First-principles data

Formula	Symmetry	Method	Result
Ta3InB	Pm-3m	PET-MAD-S 1.6 (machine-learned potential)	G_H 56.15 GPa; VRH Young's modulus 153.3 GPa; elastic constant C11 330.3 GPa; elastic constant C12 119.8 GPa; elastic constant C44 35.84 GPa; ν_H 0.365
SnAgSb	F4̄3m, #216	PBEsol	G_H 14.38 GPa; VRH Young's modulus 40.30 GPa; elastic constant C11 99.57 GPa; elastic constant C12 52.23 GPa; elastic constant C44 10.18 GPa; ν_H 0.401
K₂RbFrOI₂	I4mm, #107	PET-MAD-S 1.6 (machine-learned potential)	G_H 6.44 GPa; VRH Young's modulus 16.21 GPa; elastic constant C11 22.63 GPa; elastic constant C12 10.87 GPa; elastic constant C13 4.98 GPa; elastic constant C33 16.79 GPa
Sc₃CaBa₄Sb₄	I4̄2m, #121	PBEsol	G_H 10.37 GPa; VRH Young's modulus 27.95 GPa; highest Γ-point phonon frequency of the simulation cell 223.2 cm^-1; ΔH_mix relative to BaCaSb (P4/nmm) and BaScSb (P4/nmm) 28.54 meV per atom; ν_H 0.348
InCu₃Pd₂	P6̄2m, #189	PET-MAD-S 1.6 (machine-learned potential)	G_H 40.04 GPa; VRH Young's modulus 105.8 GPa; elastic constant C11 145.4 GPa; elastic constant C12 79.05 GPa; elastic constant C13 58.64 GPa; elastic constant C33 204.6 GPa
Ga₄Ba₂Te₃Se₅	Pm, #6	PET-OMat-S (machine-learned potential)	G_H 13.16 GPa; VRH Young's modulus 33.07 GPa; highest Γ-point phonon frequency of the simulation cell 256.9 cm^-1; ΔH_mix relative to BaGa₂Te₄ (Cccm) and BaGa₂Se₄ (Cccm) 8.090 meV per atom; ν_H 0.257; polycrystalline P-wave velocity 2.893 km s⁻¹
TiZr₃Hf₂N₆	P6̄2m, #189	SevenNet-l3i5 (machine-learned potential)	G_H 134.1 GPa; VRH Young's modulus 345.2 GPa; elastic constant C11 450.4 GPa; elastic constant C12 177.7 GPa; elastic constant C13 164.7 GPa; elastic constant C33 515.9 GPa
Rh₄TiTa₃	I4/mmm, #139	PET-OMat-S (machine-learned potential)	G_H 60.62 GPa; VRH Young's modulus 166.4 GPa; elastic constant C11 306.7 GPa; elastic constant C12 148.1 GPa; elastic constant C13 182.7 GPa; elastic constant C33 326.2 GPa
BaSrCl4	R-3m	vdW-DF3-opt1	G_H 13.39 GPa; VRH Young's modulus 35.89 GPa; elastic constant C11 53.54 GPa; elastic constant C12 27.98 GPa; elastic constant C13 30.57 GPa; elastic constant C33 51.82 GPa
BiSr₂LiO	P4/mmm, #123	SevenNet-0+D3(BJ) (machine-learned potential)	G_H 26.73 GPa; VRH Young's modulus 67.88 GPa; elastic constant C11 99.27 GPa; elastic constant C12 26.68 GPa; elastic constant C13 37.13 GPa; elastic constant C33 54.82 GPa
NaSr2AcTe2Se2	P2/m	MACE-MPA-0 (machine-learned potential)	G_H 21.34 GPa; VRH Young's modulus 52.92 GPa; highest Γ-point phonon frequency of the simulation cell 177.3 cm^-1; ΔH_mix relative to NaSr₂AcTe₄ (P2/m) and NaSr₂AcSe₄ (P2/m) 8.691 meV per atom; ν_H 0.240; polycrystalline P-wave velocity 3.494 km s⁻¹
ZnAu₂CaSr	Imm2, #44	PET-OMat-S (machine-learned potential)	G_H 20.68 GPa; VRH Young's modulus 54.25 GPa; ν_H 0.312; polycrystalline P-wave velocity 3.128 km s⁻¹; transverse wave speed c_T in a polycrystalline solid 1.636 km s⁻¹; Debye temperature from elastic constants 185.8 K
Li2SiSe2S	Cc	PBEsol	G_H 13.77 GPa; VRH Young's modulus 36.31 GPa; highest Γ-point phonon frequency of the simulation cell 540.7 cm^-1; ΔH_mix relative to Li₂SiSe₃ (Cc) and Li₂SiS₃ (Cc) -2.719 meV per atom; ν_H 0.319; polycrystalline P-wave velocity 4.144 km s⁻¹
EuMg6In2	P4/mmm	PBEsol	G_H 18.54 GPa; VRH Young's modulus 47.98 GPa; elastic constant C11 58.93 GPa; elastic constant C12 18.41 GPa; elastic constant C13 36.50 GPa; elastic constant C33 53.01 GPa
Cs2Sr2BiAs	P4mm	PBEsol	G_H 7.46 GPa; VRH Young's modulus 19.42 GPa; elastic constant C11 31.76 GPa; elastic constant C12 5.15 GPa; elastic constant C13 11.48 GPa
ScTaO4	I-4m2	PET-OMAD-S (machine-learned potential)	G_H 53.53 GPa; VRH Young's modulus 145.5 GPa; elastic constant C11 384.2 GPa; elastic constant C12 95.67 GPa; elastic constant C13 120.9 GPa; elastic constant C33 186.3 GPa
RuY₂Si	Amm2, #38	MACE-MPA-0 (machine-learned potential)	G_H 32.00 GPa; VRH Young's modulus 84.16 GPa; ν_H 0.315; polycrystalline P-wave velocity 4.528 km s⁻¹; transverse wave speed c_T in a polycrystalline solid 2.353 km s⁻¹; Debye temperature from elastic constants 279.6 K
PdTi₂Si₂	Immm, #71	PET-OMat-S (machine-learned potential)	G_H 81.39 GPa; VRH Young's modulus 206.9 GPa; ν_H 0.271; polycrystalline P-wave velocity 6.750 km s⁻¹; transverse wave speed c_T in a polycrystalline solid 3.784 km s⁻¹; Debye temperature from elastic constants 507.4 K
Pt₄W	I4/m, #87	EAM (force field)	G_H 37.44 GPa; VRH Young's modulus 106.3 GPa; elastic constant C11 266.4 GPa; elastic constant C12 199.4 GPa; elastic constant C13 206.5 GPa; elastic constant C33 244.1 GPa
Ba4NaCuO6	C2/m	PBEsol	G_H 35.59 GPa; VRH Young's modulus 92.48 GPa; highest Γ-point phonon frequency of the simulation cell 590.9 cm^-1; ν_H 0.299; polycrystalline P-wave velocity 4.591 km s⁻¹; transverse wave speed c_T in a polycrystalline solid 2.458 km s⁻¹
NiHf₄Ge	I422, #97	MACE-MPA-0 (machine-learned potential)	G_H 52.07 GPa; VRH Young's modulus 138.6 GPa; elastic constant C11 203.2 GPa; elastic constant C12 112.6 GPa; elastic constant C13 100.0 GPa; elastic constant C33 195.7 GPa
GaPTe2	R-3m	PET-OMat-S (machine-learned potential)	G_H 25.96 GPa; VRH Young's modulus 67.84 GPa; elastic constant C11 98.63 GPa; elastic constant C12 35.37 GPa; elastic constant C13 48.19 GPa; elastic constant C33 68.70 GPa
Ga₃AlSb₃P	R3m, #160	PET-OMat-S (machine-learned potential)	G_H 30.81 GPa; VRH Young's modulus 76.82 GPa; highest Γ-point phonon frequency of the simulation cell 355.9 cm^-1; ΔH_mix relative to Ga₄Sb₃P (P4̄3m) and Al₄Sb₃P (P4̄3m) 0.860 meV per atom; ν_H 0.247; empirical-model Hv 4.652 GPa
BaAs	P6̄m2, #187	PBEsol	G_H 16.73 GPa; VRH Young's modulus 43.32 GPa; elastic constant C11 66.98 GPa; elastic constant C12 40.47 GPa; elastic constant C13 15.01 GPa
Mo₅TiSi₄	P4/mmm, #123	MACE-MPA-0 (machine-learned potential)	G_H 64.75 GPa; VRH Young's modulus 175.3 GPa; elastic constant C11 318.6 GPa; elastic constant C12 144.0 GPa; elastic constant C13 149.7 GPa; elastic constant C33 279.1 GPa
BaRh2Ga3	P6/mmm	SevenNet-0 (machine-learned potential)	G_H 21.48 GPa; VRH Young's modulus 59.52 GPa; elastic constant C11 99.38 GPa; elastic constant C12 64.42 GPa; elastic constant C13 94.00 GPa; elastic constant C33 149.7 GPa
AlMo₃Nb₃Ta	R3, #146	PET-OMAD-S (machine-learned potential)	G_H 75.30 GPa; VRH Young's modulus 198.9 GPa; elastic constant C11 281.7 GPa; elastic constant C12 132.7 GPa; elastic constant C13 141.2 GPa; elastic constant C33 270.3 GPa
WSc₂Y₄O₁₂	P1, #1	HISS	G_H 77.07 GPa; VRH Young's modulus 200.0 GPa; highest Γ-point phonon frequency of the simulation cell 864.9 cm^-1; ΔH_mix relative to Sc₆WO₁₂ (R3̄) and Y₆WO₁₂ (R3̄) 11.96 meV per atom; ν_H 0.297; polycrystalline P-wave velocity 6.870 km s⁻¹
In₂Sc₂LaN₅	C2/m, #12	r2SCAN	G_H 78.16 GPa; VRH Young's modulus 201.7 GPa; ν_H 0.290; polycrystalline P-wave velocity 6.347 km s⁻¹; transverse wave speed c_T in a polycrystalline solid 3.451 km s⁻¹
TaNb2Au6	R-3m	PET-MAD-S 1.6 (machine-learned potential)	G_H 56.05 GPa; VRH Young's modulus 151.7 GPa; highest Γ-point phonon frequency of the simulation cell 182.9 cm^-1; ΔH_mix relative to NbAu₂ (P6/mmm) and TaAu₂ (P6/mmm) 0.553 meV per atom; ν_H 0.353; polycrystalline P-wave velocity 3.853 km s⁻¹
MgCd2Ge3As6	C2	PET-OMat-S (machine-learned potential)	G_H 21.10 GPa; VRH Young's modulus 55.33 GPa; highest Γ-point phonon frequency of the simulation cell 295.9 cm^-1; ν_H 0.311; polycrystalline P-wave velocity 3.991 km s⁻¹; transverse wave speed c_T in a polycrystalline solid 2.090 km s⁻¹
Sn₂Ni	Fm3̄m, #225	MACE-MPA-0 (machine-learned potential)	G_H 24.85 GPa; VRH Young's modulus 67.16 GPa; elastic constant C11 138.1 GPa; elastic constant C12 43.82 GPa; elastic constant C44 15.72 GPa; ν_H 0.351